Computed values

| Crystal | Space group | Case | Method | Remark | Specific surface energy [J/m^2] |
|---|---|---|---|---|---|
| Mg6V11TcO36 | Cm | (20-1) surface | DFT-r2SCAN | may be polar | 0.68 |
| Cu3Al2W2O12(100) surface | Pn-3, cubic | - | r2SCAN+U | may be polar | 1.53 |
| HfAs2(001) surface | Pnma, orthorhombic | - | DFT-r2SCAN | - | 1.11 |
| double perovskite Sr2ScNbO6(112) surface | P2_1/c, monoclinic | - | DFT-r2SCAN | - | 1.35 |
| Ti6N5(10-1) surface | C2/m, monoclinic | - | DFT-r2SCAN | - | 1.69 |
| Cs3ZnBr5 | I4/mcm | (112) surface | DFT-r2SCAN | - | 0.17 |
| CsMo3Se3(31-40) surface | P6_3/m, hexagonal | - | r2SCAN+rVV10 | - | 0.34 |
| CsRb11(OCN)12(33-1) surface | C2, monoclinic | - | DFT-r2SCAN | - | 0.19 |
| Zn2AlSiPSe4(170) surface | C222_1, orthorhombic | - | DFT-r2SCAN | - | 0.58 |
| ZnO(021) surface | Cmmm, orthorhombic | - | DFT-r2SCAN | - | 0.88 |
| Zr6Pd16Ga7 | Fm-3m | (311) surface | DFT-r2SCAN | - | 1.72 |
| V5Mn4Fe2(105) surface | I4/mmm, tetragonal | - | DFT-r2SCAN | - | 2.53 |
| V2W2O11 | C2/m | (20-1) surface | r2SCAN+U+rVV10 | - | 0.64 |
| Cr4ZrN5 | P63/mmc | (10-11) surface | DFT-r2SCAN | - | 2.70 |
| Ti2RuIr2GeSi(11-1) surface | Cc, monoclinic | - | DFT-r2SCAN | may be polar | 2.37 |
| La3GaN(130) surface | Cmcm, orthorhombic | - | DFT-r2SCAN | - | 0.68 |
| Ni4ZnGa6Ge2(01-15) surface | R-3m, rhombohedral | non-spin-polarized | DFT-r2SCAN | - | 1.00 |
| Ta3Be2Si | Fddd | (031) surface | DFT-r2SCAN | - | 2.90 |
| ThSi3N(10-11) surface | P-3m1, trigonal | - | DFT-r2SCAN | may be polar | 1.25 |
| ScAg3Hg4(211) surface | Im-3m, cubic | - | DFT-r2SCAN | - | 0.63 |
| Ag3BiS3(01-12) surface | R3c, rhombohedral | - | DFT-r2SCAN | - | 0.31 |
| FePd3Tl | Cmmm | (010) surface | DFT-r2SCAN | - | 0.62 |
| Nb6Sn3C4(0001) surface | P-31m, trigonal | - | r2SCAN+rVV10 | - | 0.58 |
| Ti4Os5Ge(101) surface | C2/m, monoclinic | - | DFT-r2SCAN | - | 2.93 |